First-principles data

The reaction Si2Cl6(g) → Si2Cl5* + Cl* (dissociative adsorption) at the two atoms of one dimer (bare Si and bare Si) on otherwise H-passivated Si(001)-(2 × 1) surface (calculated in a cell of 2.36 square nanometers) was studied in transition-state theory on r2SCAN+rVV10 (remark: this method missed its lab check on barriers), where its lg(r/s⁻¹) per vacant site for reaction from the gas phase at 400 °C and 1 Torr equals 1.3, its lg(r/s⁻¹) per vacant site for reaction from the gas phase at 600 °C and 1 Torr equals 1.0, its lg(r/s⁻¹) per vacant site for reaction from the gas phase at 800 °C and 1 Torr equals 0.9, its lg(r/s⁻¹) per vacant site for reaction from the gas phase at 1000 °C and 1 Torr equals 0.8, its log10 of the rate constant (s⁻¹) for reaction from the adsorbed state at 400 °C equals 10.3 and its log10 of the rate constant (s⁻¹) for reaction from the adsorbed state at 600 °C equals 10.7.

The etch step (*O)2Si(OH)2 + HF(g) → (*O)2SiF(OH) + H2O(g) (HF replacing OH, with a neighbouring group of the surface as the proton's relay) on amorphous SiO2 surface bearing 4.1 OH per square nanometre (initial d(Si–O) = 1.60, 1.63, 1.64, 1.64 Å at one Si site, 1.45 nm² supercell) was studied in transition-state theory on RPBE//r2SCAN+rVV10 (remark: r2SCAN+rVV10 missed its lab check on barriers; one patch of a glass that a learned potential made; one site of one small amorphous model; the surface is metastable, as it has a lower form), where its lg(r/s⁻¹) per free surface site at 250 °C, starting from the gas at a pressure of 1 Torr equals -3.7, its lg(r/s⁻¹) per free surface site at 600 °C, starting from the gas at a pressure of 1 Torr equals -1.6, its log10 of the rate constant (s⁻¹) from the adsorbed state at 25 °C equals -5.1, its log10 of the rate constant (s⁻¹) from the adsorbed state at 250 °C equals 1.9 and its log10 of the rate constant (s⁻¹) from the adsorbed state at 600 °C equals 5.5.